DFT results

[PBE] ordered Hf0.5Ti0.5Si (No. 31): maximum distance from Ti to its first-shell neighbors = 2.767 Å